Calculated properties

We ran ωB97X-D3(BJ) on the transition state of the gas-phase abstraction Ru(CH3)Cp(CO)2 + O → Ru(CH2)Cp(CO)2 + OH (triplet pathway, step 1 of 2) and found that its magnitude of the imaginary frequency is 629 cm-1, its total Hirshfeld charge on the first reactant's atoms is 0.15 e and its net spin population on the first reactant's atoms is 0.47.
We ran HSE06 on the (Ca(Ga)–Al(Ga)) defect complex in α-GaN (charge +1, spin 1, about C1 symmetry, nucleus: Ga with 4 N at 1.91 to 1.98 Å, 4.07 Å from the atom with the most spin) and found that its quadrupole coupling eQVzz/h of ⁶⁹Ga is 24.9 MHz, its field-gradient asymmetry η is 0.52, its net spin on the atom (in its Voronoi cell) is -0.005 electrons, its net s spin on the atom (in its PAW sphere) is -0.005 electrons, its net p spin on the atom (in its PAW sphere) is -0.010 electrons and its net d spin on the atom (in its PAW sphere) is 0.009 electrons.
When Ti on Ga's site next to interstitial H in beta-Ga2O3 (space group C2/m) (charge +1, spin 1/2, on the Ga site with 6 O at a mean 2.00 Å, about C1 symmetry, nucleus: O with 2 Ga at 1.83 to 1.93 Å and 1 Ti at 1.99 Å, 1.99 Å from the atom with the most spin) is calculated with HSE06, the principal ¹⁷O hyperfine value (smallest in size) is 0.26 MHz, the principal ¹⁷O hyperfine value (middle in size) is 6.63 MHz, the principal ¹⁷O hyperfine value (largest in size) is 8.84 MHz and the core-polarization part of the isotropic ¹⁷O hyperfine coupling is -0.06 MHz.
When gaseous SiPhF2 (name: difluoro(phenyl)silicon) is calculated with binary-encounter-Bethe (BEB) theory on Hartree-Fock orbitals with an ωB97M-V threshold (remark: this method missed its lab check), the peak total electron-impact ionization cross section is 16.0 Å².
We ran RPBE//rev-vdW-DF2 on CH3C(CH3)NCHCHN* → CH3C(CH2)NCHCHN* + H* on the Al-terminated NiAl(100) surface and found that its activation barrier from the adsorbed reactant is 1.03 eV.
We ran RPBE//rev-vdW-DF2 on the surface reaction RuH2(PF3)2_ads → RuH(PF3)2_ads + H_ads on RuAl(110), Al/Ru termination (remark: a bond is so stretched that an adsorbate may be little more than its pieces; a ligand is bound by another atom than usual) and found that its activation barrier from the adsorbed reactant is 0.21 eV.
We ran binary-encounter-Bethe (BEB) theory on G0W0 levels//ωB97X-D3(BJ) on gaseous CaH (name: calcium monohydride) (remark: this method missed its lab check) and found that its peak total electron-impact ionization cross section is 6.70 Å².
When cyclo[CCCH2CH2CCHCH2CH2]* + O* → cyclo[CCCH2CH2CCCH2CH2]* + OH* on Ir(100) is calculated with rev-vdW-DF2 (remark: this method missed its lab check), the activation barrier from the separately adsorbed reactants is 1.12 eV.
We ran r²SCAN on an excess Ag atom dissolved in P-doped SiO2 glass with P:Si of 1:8 (total charge +1, sample mean over the set of cells) (remark: not checked against measurements; the glass is a bond-switching model) and found that its barrier to migrate 10 Å from its lowest site is 1.11 eV.
We ran B3LYP-D4/C-PCM on TS2 for H3PO4-assisted Si–N hydrolysis of SiF3-NHSiF3 (Si3N4 cluster model) in water (3 further explicit waters, etchant at 1 mol/L, associative path; at this point: Si-O forms and H transfer) and found that its Si-N distance (bond to the leaving group) is 1.753 Å, its magnitude of the imaginary frequency is 51 cm-1, its Si-O distance (forming bond) is 2.690 Å and its angle between the forming bond and the bond to the leaving group is 81 degrees.
When the gas-phase ion-pair formation e⁻ + Co(CO)(NO)(PMe3) → Co(NO)(PMe3)⁻ + CO⁺ + e⁻ is calculated with r²SCAN-D4//ωB97X-D3(BJ) (remark: not checked against measurements; a structure keeps a stray imaginary mode), the thermochemical threshold energy at 0 K is 15.49 eV.
When V_O near the a-La2O3/a-HfO2 interface (site in the amorphous HfO2 film, 3.2 Å off interface 2, CN = 3 (Hf)) is calculated with HISS (remark: one site in one model; not converged with the cell's size; a lower structure may be missing; the same calculation in HSE06 missed its lab check), the effective correlation energy U (charge +1) is -0.04 eV.